Simulation summary

La on Ca's site next to interstitial F in CaF2 (space group Fm-3m) (charge 0, atom: F with 1 La at 2.42 Å, 8 F at 2.46 to 2.57 Å and 5 Ca at 2.67 to 2.80 Å, part of the defect) was studied in r2SCAN, where its F Bader charge q (ground state) equals -0.82 e and its defect-induced change in the Bader charge on fluorine equals 0.03 e.

A K-for-Mg substitution (KMg) in ordered Mg0.125Zn0.875Se (space group F-43m) (atomically ordered alloy) was studied in HSE06 (remark: a charge may not be stable; not checked against measurements), where its zero-phonon line (ZPL) for electron capture at q = 0 equals 1.81 eV, its lattice relaxation energy for electron capture by the 0 charge state equals 0.28 eV, its mean energy of the phonons coupled to electron capture by a center of charge 0 equals 18 meV, its lower bound to the Huang-Rhys S factor for electron capture at a centre in charge state 0 equals 15.1, its classical energy barrier to non-radiative electron capture by the defect in charge state 0 equals 2.12 eV and its PL peak position for radiative electron capture by the 0 charge state equals 1.53 eV.

A Ga atom (bonded to 4 O; 3.80 Å from the defect) at interstitial H (charge +1; as a hydroxyl; nearest metals Zn at 2.3 Å, Zn at 2.4 Å, Zn at 2.4 Å, Zn at 2.6 Å and Ga at 3.6 Å) in amorphous ternary oxide containing gallium and zinc in a mole ratio of 1 to 1 was studied in LAK on r2SCAN geometries (remark: such values missed their lab check; a learned potential made the glass; the sign means little, as η is near 1), where its ⁷¹Ga quadrupolar coupling constant C_Q equals 12.9 MHz.

Zn_Ti in a-Ti38B25N37 (site-averaged) was studied in RPBE on r2SCAN geometries (remark: not checked against measurements; a learned potential made the glass), where its E_sub with μ_Zn and μ_Ti set to the bulk elements equals 2.88 eV.

Within HSE06, a Sr-for-Hf substitution adjacent to a Ti-for-Hf substitution (SrHf–TiHf) in monoclinic HfO2 (space group P2_1/c) (charge -1, spin 1/2, about C1 symmetry, nucleus: Sr with 7 O at 2.27 to 2.55 Å, part of the defect, 4.45 Å from the atom with the most spin) (remark: this charge is never the stable one; the isotropic part lacks core polarization) is found to have a ⁸⁷Sr principal hyperfine coupling constant of smallest magnitude of -5.71 MHz, a ⁸⁷Sr hyperfine principal value A2 (ordered by magnitude) of -5.74 MHz and a ⁸⁷Sr hyperfine principal component Azz (largest in magnitude) of -12.1 MHz.

Within RPBE//rev-vdW-DF2, the reaction Ni(iPr-dad)2* → Ni(iPr-dad)* + iPr-dad* on Al/Ni-terminated NiAl(110) precovered with 1.8 CH3CH(CH2)CH3 per nm² (1.64 nm² cell, iPr-dad: 1,4-diisopropyl-1,4-diazabutadiene) (remark: any barrier to entering the layer is left out; DFT didn't follow the whole path) is found to have a transition-state energy relative to the gas-phase reactant of 3.49 eV.

Within r2SCAN+rVV10, polar orthorhombic (Pca21) ZrO2 with S on 1.56% of the anion sites (stress-free, Zr32O63S cell, lowest unconstrained path found for polarization reversal in 32 formula units) (remark: not checked against measurements; its saddle is one of uniform reversal) is found to have an energy barrier to polarisation reversal, ΔEb of 43.6 meV per formula unit.

A surface Zr atom (bonded to 6 O, and to F of the adsorbate; 1.5 Å below the adsorbate-free surface's top heavy atom; one of 2 alike) beside intact adsorbed SiF4 on ZrO2(-111) (monoclinic, hydroxylated, bridging OH at 4.5 nm⁻²) (at a coverage of 0.75/nm²) was studied in HSE06 ΔSCF on r2SCAN+rVV10 geometries (remark: its lab check passed, but had no case like this; its calibration, in a metal, may not carry over; a bond of the surface opens; less sure for a transition metal in a compound), where its Zr 3d5/2 binding energy (referenced to the vacuum level of the adsorbate-free surface, calibrated to one measured line) equals 186.34 eV.

the reaction SiCl2OC(CH3)(CHC(CH3)(O))* → SiClOC(CH3)(CHC(CH3)(O))* + Cl* on Sc/Si-terminated ScSi(010) (axes c < a < b) was studied in RPBE//rev-vdW-DF2, where its energy barrier for the surface reaction from the adsorbed initial state equals 0.07 eV.

Within RPBE//r2SCAN+rVV10, the reaction WF6 → WF5* + F* (dissociative adsorption) on bare Cu2O(111) (cell area 1.24 nm²) (remark: not checked against measurements; includes a rearrangement of the surface; other bonds change too) is found to have a binding energy of the reactant to the surface (negative if bound) of 0.13 eV.

Within PBEsol, interfacial diffusion of F at the Rh(111)/α-Al2O3(0001) coincidence interface with Al termination (surface cell ratio 3:1, misorientation 30°, ε1 = -2.2% and ε2 = -2.2% in Al2O3) (remark: the same calculation in r2SCAN missed its lab check; an idealized interface; some host atoms leave their sites in the lowest form; the cell's two interfaces act on each other across the thin layer) is found to have an E(F_i) − E(most stable F state there) of 1.70 eV.

The band of the C-C stretch of C bonded to three C and Ru (mixed with the antisymmetric deformation of CH3 bonded to C; one mode per cell) at the reacting site after the step Ru(dmbd)(CO)3 → Ru(dmbd)(CO)2* + CO* (dmbd = 2,3-dimethylbutadiene) on bare molybdenum (110) substrate (1.1 nm² surface cell) was studied in r2SCAN+rVV10 (remark: the product may have lower forms), where its average length of the bonds undergoing the stretching vibration equals 1.434 Å, its axial component of the bond's Cartesian interatomic force constant equals 25.7 eV/Å² and its fraction of the band's vibrational character from the assigned motion equals 38 %.

Within RPBE//rev-vdW-DF2, CH3CCH2* → CH3CCH* + H* on the Al-terminated Ni2Al3(10-11) surface is found to have an energy barrier for the surface reaction from the adsorbed initial state of 0.57 eV.

the gas-phase dissociative ionization e⁻ + CuCl(PMe3) → Cu(PMe3) + Cl⁺ + 2 e⁻ was studied in CCSD(T)//ωB97X-D3(BJ) (remark: not checked against measurements), where its thermochemical reaction threshold ΔE(0 K) equals 18.15 eV.

Within PBEsol, diffusion of Ge along the fcc Rh Σ5 (210)[001] symmetric tilt GB (remark: the same calculation in r2SCAN missed its lab check; may depend on the cell's width) is found to have a barrier to germanium migration by an interstitial or interstitialcy mechanism along [1-20] of 1.91 eV.

La on Al's site next to Si on Al's site in α-Al2O3 (space group R-3c) (in its lowest form at each charge) was studied in HSE06 (remark: its two charges lie on unlike sites or axes; not checked against measurements), where its (+1/-1) charge transition level above the VBM at -1.5% hydrostatic volume change equals 7.102 eV, its (+1/-1) charge transition level above the VBM at +1.5% hydrostatic volume change equals 6.774 eV, its thermodynamic transition level ε(+1/-1) relative to the valence band maximum under -2% biaxial strain in the (001) plane equals 7.195 eV, its thermodynamic transition level ε(+1/-1) relative to the valence band maximum under +2% biaxial strain in the (001) plane equals 6.426 eV, its ε(+1/-1) − E_VBM for the lowest-energy orientation under [100] uniaxial stress at -1% strain equals 6.967 eV and its ε(+1/-1) − E_VBM for the lowest-energy orientation under [100] uniaxial stress at +1% strain equals 6.835 eV.